First-principles data

With transition-state theory on CCSD(T)//PBE0-D3(BJ), we obtain for the gas-phase reaction GaH2F → GaH + HF (remark: not checked against measurements) a log10 of the high-pressure rate constant in s⁻¹ (200 °C) of -12.4, a log10 of the high-pressure rate constant in s⁻¹ (300 °C) of -7.9 and a log10 of the high-pressure rate constant in s⁻¹ (400 °C) of -4.6. Calculations on the gas-phase reaction AlMe2(OMe) → AlHMe2 + HCHO with transition-state theory on ωB97M(2)//PBE0-D3(BJ) (remark: not checked against measurements; the saddle lies below the separated products) yield a log10 of the high-pressure rate constant in s⁻¹ (200 °C) of -8.4, a log10 of the high-pressure rate constant in s⁻¹ (300 °C) of -4.7 and a log10 of the high-pressure rate constant in s⁻¹ (400 °C) of -2.0. Calculations on the gas-phase reaction Si(NMe2)3(OiPr) → Si(NMe2)3(OH) + propene with transition-state theory on CCSD(T)//PBE0-D3(BJ) (remark: not checked against measurements) yield a log10 of the high-pressure rate constant in s⁻¹ (200 °C) of -15.8, a log10 of the high-pressure rate constant in s⁻¹ (300 °C) of -10.6 and a log10 of the high-pressure rate constant in s⁻¹ (400 °C) of -7.0. Calculations on the gas-phase reaction GeH3Ph → GeH2 + C6H6 with transition-state theory on ωB97M(2)//PBE0-D3(BJ) (remark: not checked against measurements) yield a log10 of the high-pressure rate constant in s⁻¹ (200 °C) of -14.1, a log10 of the high-pressure rate constant in s⁻¹ (300 °C) of -9.3 and a log10 of the high-pressure rate constant in s⁻¹ (400 °C) of -5.9. Calculations on the gas-phase reaction SiH3(OiPr) → SiH3(OH) + propene with transition-state theory on r2SCAN-D4//PBE0-D3(BJ) (remark: not checked against measurements) yield a log10 of the high-pressure rate constant in s⁻¹ (200 °C) of -11.7, a log10 of the high-pressure rate constant in s⁻¹ (300 °C) of -7.2 and a log10 of the high-pressure rate constant in s⁻¹ (400 °C) of -4.1. With transition-state theory on ωB97M(2)//PBE0-D3(BJ), we obtain for the gas-phase reaction BMe2(OiPr) → BHMe2 + Me2CO (remark: not checked against measurements) a log10 of the high-pressure rate constant in s⁻¹ (200 °C) of -10.0, a log10 of the high-pressure rate constant in s⁻¹ (300 °C) of -5.9 and a log10 of the high-pressure rate constant in s⁻¹ (400 °C) of -3.0. Calculations on the gas-phase reaction Zr(NMe2)4 → ZrH(NMe2)3 + MeN=CH2 with transition-state theory on CCSD(T)//PBE0-D3(BJ) (remark: not checked against measurements; the saddle lies below the separated products) yield a log10 of the high-pressure rate constant in s⁻¹ (200 °C) of -5.7, a log10 of the high-pressure rate constant in s⁻¹ (300 °C) of -2.4 and a log10 of the high-pressure rate constant in s⁻¹ (400 °C) of -0.1. Calculations on the gas-phase reaction SiH3(NHEt) → SiH4 + HN=CHMe with transition-state theory on PBE0-D3(BJ) (remark: not checked against measurements) yield a log10 of the high-pressure rate constant in s⁻¹ (200 °C) of -20.9, a log10 of the high-pressure rate constant in s⁻¹ (300 °C) of -15.0 and a log10 of the high-pressure rate constant in s⁻¹ (400 °C) of -10.9. With transition-state theory on CCSD(T)//PBE0-D3(BJ), we obtain for the gas-phase reaction SiHMe(OEt)2 → Si(OEt)2 + CH4 (remark: not checked against measurements) a log10 of the high-pressure rate constant in s⁻¹ (200 °C) of -26.2, a log10 of the high-pressure rate constant in s⁻¹ (300 °C) of -19.2 and a log10 of the high-pressure rate constant in s⁻¹ (400 °C) of -14.4. Calculations on the gas-phase reaction Sc(NHMe)3 → ScH(NHMe)2 + HN=CH2 with transition-state theory on r2SCAN-D4//PBE0-D3(BJ) (remark: not checked against measurements; the saddle lies below the separated products) yield a log10 of the high-pressure rate constant in s⁻¹ (200 °C) of -6.1, a log10 of the high-pressure rate constant in s⁻¹ (300 °C) of -1.8 and a log10 of the high-pressure rate constant in s⁻¹ (400 °C) of 1.1. Calculations on the gas-phase reaction Zr(NHEt)(NMe2)3 → Zr(NH2)(NMe2)3 + C2H4 with transition-state theory on PBE0-D3(BJ) (remark: not checked against measurements) yield a log10 of the high-pressure rate constant in s⁻¹ (200 °C) of -16.1, a log10 of the high-pressure rate constant in s⁻¹ (300 °C) of -11.0 and a log10 of the high-pressure rate constant in s⁻¹ (400 °C) of -7.3. Calculations on the gas-phase reaction GaH2(SH) → GaH + H2S with transition-state theory on ωB97M(2)//PBE0-D3(BJ) (remark: not checked against measurements) yield a log10 of the high-pressure rate constant in s⁻¹ (200 °C) of -13.4, a log10 of the high-pressure rate constant in s⁻¹ (300 °C) of -8.6 and a log10 of the high-pressure rate constant in s⁻¹ (400 °C) of -5.2.